## wurtzite AlN (space group P6_3mc, no. 186), substitutional titanium impurity at the aluminum site complexed with a substitutional beryllium impurity at the aluminum site (Ti_Al–Be_Al), charge -1, spin 1/2, about Cs symmetry, nucleus: N with 3 Al at 1.87 Å and 1 Ti at 2.14 Å, 2.14 Å from the atom with the most spin
DFT-HSE06 results
isotropic hyperfine parameter A_iso of ¹⁴N: -3.11 MHz
nitrogen-14 anisotropic hyperfine parameter (A∥ − a)/2: 1.07 MHz
e²Qq/h (¹⁴N): 0.26 MHz
asymmetry of the EFG tensor: 0.40
site spin magnetisation (Voronoi-cell integration): 0.027 electrons
s-orbital spin population in the atom's PAW sphere: -0.001 electrons

## non-crystalline Ga-Zn oxide of metal composition Ga:Zn = 5:1, O atom (bonded to 1 Ga and 2 Zn; to 2 Ga and 2 Zn without the defect; 2.59 Å from the defect) at an O vacancy with one H 3.9 Å away (charge -1; as H on metal; the missing O was bonded to 2 Ga and 2 Zn; the metals nearest to the vacant site are Ga at 1.4 Å, Ga at 1.7 Å, Ga at 2.1 Å, Ga at 3.0 Å and Ga at 3.6 Å)
HSE06 on r2SCAN geometries results
remark: such values missed their lab check; a learned potential made the glass; metals trap two of the electrons
C_Q (e²qQ/h) of ¹⁷O: 5.24 MHz

## reaction AlH2(Me-amd)* → AlH2* + Me-amd* on Al/Cu-terminated θ-CuAl2(101), Me-amd: N,N'-dimethylacetamidinate
harmonic transition-state theory on rev-vdW-DF2 results
remark: this method missed its lab check on barriers
lg(k_fwd/s⁻¹) at 200 °C: 9.9
lg(k_fwd/s⁻¹) at 300 °C: 10.5
lg(k_fwd/s⁻¹) at 400 °C: 10.9
base-10 logarithm of the per-site reverse rate constant in s⁻¹ at 300 °C and unit coverages: 12.0
log10 of the reaction probability per incident gas molecule at 300 °C: 0.0

## isolated Ge adatom on the bare GaAs(110) surface
r2SCAN+rVV10 results
minimum adatom–Ga distance in the ground-state adsorption geometry: 2.60 Å
had at the global-minimum site (zero at the clean surface's outermost atom): 0.79 Å
Bader partial charge at the energetically preferred site: 0.17 e
adatom spin moment magnitude (Hirshfeld) at the preferred adsorption site: 0.00 μB

## HfZrO4 (space group Pc), N on O's site next to Ti on Hf's site, polar orthorhombic phase, Hf and Zr in alternate (001) planes, charge 0, spin 1/2, on the O site with 2 Hf and 1 Zr at a mean 2.11 Å, about C1 symmetry, nucleus: Zr with 6 O at 2.02 to 2.27 Å and 1 N at 2.29 Å, 2.29 Å from the atom with the most spin
DFT-HSE06 results
remark: hardly checked against measurements for such a metal; this charge is never the stable one; the isotropic part is numerically unsure by about 3 MHz; the isotropic part lacks core polarization
smallest-magnitude principal value of the ⁹¹Zr hyperfine tensor: 6.81 MHz
⁹¹Zr principal hyperfine coupling constant of intermediate magnitude: 8.26 MHz
⁹¹Zr principal hyperfine coupling constant of largest magnitude: 8.77 MHz

## bare Pt(111), reaction SiH3* → SiH2* + H* (further dissociation; following SiH4 → SiH3* + H*; the grafted Si is bonded to one Pt of the surface), 1.07 nm² cell
rev-vdW-DF2//r2SCAN+rVV10 results
remark: not checked against measurements; its electronic state is in doubt
reaction energy, E(products) − E(reactants): -0.88 eV

## splitting of W(C6H6)2* into co-products W(C6H6)* and C6H6* on the (110) face of tungsten
harmonic transition-state theory on optB88-vdW//rev-vdW-DF2 results
remark: the same calculation in rev-vdW-DF2 missed its lab check on barriers; the path may rise further; only an estimate, as no saddle converged
lg(k_fwd/s⁻¹) at 200 °C: 2.6
lg(k_fwd/s⁻¹) at 300 °C: 4.1
lg(k_fwd/s⁻¹) at 400 °C: 5.2
log10 of the reaction probability per incident gas molecule at 300 °C: 0.0

## amorphous SiOₓ with x = 1.75 (modelled as Si40O70), one N2 molecule
rev-vdW-DF2 on r2SCAN+rVV10 geometries results
remark: not checked against measurements; the glass is a bond-switching model
energy barrier for permeation from the gas phase to the highest saddle point on the most favourable path through the glass, median across 5 simulation cells: 1.07 eV
median diffusion activation energy ED (5 cells, maximum along the most favourable pathway through the glass, measured from the most stable site): 1.39 eV

## gas-phase reaction of PtCl2(CO) with HF giving the oxidative-addition product PtHCl2F(CO)
CCSD(T)//ωB97X-D3(BJ) results
remark: the same calculation in ωB97M-V missed its lab check on activation energies; its basis overbinds saddles with such heavy atoms, so the barrier is probably too low
activation enthalpy at 298 K relative to the separated reactants on the singlet surface: 114.4 kJ mol⁻¹

## the reactant complex of the gas-phase abstraction Rh(MeCp)(chd) + OH → Rh(cyclo[C(CH2)CHCHCHCH])(chd) + H2O, doublet; chd: 1,3-cyclohexadiene
ωB97X-D3(BJ) results
S_rel (298 K, 1 bar, separated reactants as zero): -140.4 J/(mol K)
length of the additional Rh-O bond between the two reactants: 2.09 Å
order of the additional rhodium-oxygen bond between the two reacting species from Mayer analysis: 0.68
q_Hirshfeld (first reactant fragment): 0.33 e
α minus β electron population on the first reactant's atoms: 0.87

## wurtzite ZnO (space group P6_3mc, no. 186), oxygen vacancy complexed with a substitutional silver impurity at the zinc site (V_O–Ag_Zn), spin-polarized, total moment 1 μB at charge state 0 and 0 μB at charge state -1
HSE06 + one-dimensional multiphonon theory results
remark: one charge is never the lowest (negative U); from an extrapolated curve; other routes probably dominate; such values missed their lab check badly, and real capture can be far faster
direct multiphonon hole capture cross-section at 300 K, charge state -1: 5.3e-19 cm²
direct multiphonon hole capture cross-section at 150 K, charge state -1: 1.9e-19 cm²
direct multiphonon hole capture cross-section at 450 K, charge state -1: 1.6e-18 cm²
Cp (300 K, direct multiphonon capture, defect charge q = -1 before capture): 4.8e-12 cm³/s
Ea of the hole-capture cross-section σp(T) around 300 K (initial charge state q = -1): 0.06 eV

## baddeleyite-type HfO2, oxygen vacancy complexed with a substitutional lutetium impurity at the hafnium site (V_O–Lu_Hf), 3-fold Hf-coordinated O site, mean distance 2.08 Å, total magnetic moment 1 μB for q = 0 and 0 μB for q = -1
HISS results
remark: the host also self-traps holes; such values missed their lab check
PL band width W(0 K) for hole capture by the -1 state: 0.49 eV

## monoclinic ZrO2 (space group P2_1/c, no. 14), substitutional silicon impurity at the zirconium site complexed with a substitutional nitrogen impurity at the oxygen site (Si_Zr–N_O), charge 0, spin 1/2, on the O site with 4 Zr at a mean 2.21 Å, about C1 symmetry, nucleus: Zr with 6 O at 2.00 to 2.27 Å and 1 N at 2.86 Å, 2.86 Å from the atom with the most spin
r2SCAN on HSE06 geometries results
remark: this charge is never the stable one; the isotropic part is numerically unsure by about 3 MHz; the isotropic part lacks core polarization; in a test radical the isotropic part was over 25% off the all-electron value
⁹¹Zr isotropic hyperfine coupling constant: -0.21 MHz

## CoSi (space group P213), free-standing 0.66 nm thick (100) film, 12 atomic layers, both faces Co/Si-terminated and cut 0.87 Å above the next Co/Si layer, with 5.2 Cl atoms/nm² adsorbed in an ordered layer on the top face, 300 K, current along the less conductive in-plane <100> axis
PBEsol on rescaled r2SCAN geometries results
remark: not checked against measurements; a lower magnetic state may have been missed; functionals differ widely on its moments
width-normalised ballistic conductance for a chemical potential shift of -0.2 eV: 1.78 G₀/nm
width-normalised ballistic conductance for a chemical potential shift of -0.1 eV: 1.85 G₀/nm
width-normalised ballistic conductance for a chemical potential shift of +0.1 eV: 3.11 G₀/nm
width-normalised ballistic conductance for a chemical potential shift of +0.2 eV: 2.13 G₀/nm

## cubic diamond (C), iron in an interstitial position (Fe_i), charge state +2, free-carrier scattering neglected, defect concentration 1 × 10²⁰ cm⁻³
r2SCAN + T-matrix and Boltzmann transport results
remark: this method missed its lab check on dopants that give free carriers
lattice thermal conductivity at 300 K with a boundary scattering length of 20 nm: 53.3 W/(m·K)
lattice thermal conductivity at 300 K with a boundary scattering length of 100 nm: 113 W/(m·K)
lattice thermal conductivity at 300 K with a boundary scattering length of 1000 nm: 169 W/(m·K)

## non-crystalline In-Ga oxide of metal composition In:Ga = 1:2, In atom (with a share of the trapped electrons; neighbours O at 2.15, 2.21, 2.22 and 2.33 Å; nearest metal Ga at 2.58 Å; 1.54 Å from the defect) at an O vacancy with one H 3.6 Å away (charge -1; as H on metal; the missing O was bonded to 1 In and 2 Ga; the metals nearest to the vacant site are In at 1.5 Å, Ga at 1.7 Å, In at 2.5 Å, Ga at 3.0 Å and Ga at 3.3 Å)
LAK ΔSCF on r2SCAN geometries results
remark: not checked against measurements; a learned potential made the glass; metals trap two of the electrons, and in HSE06 such forms are almost never as stable as charge +1; without the cell's charged background, about 0.2 eV higher per unit of positive charge
In 3d core-level shift (CLS) from the mean In binding energy in the pristine film: -0.36 eV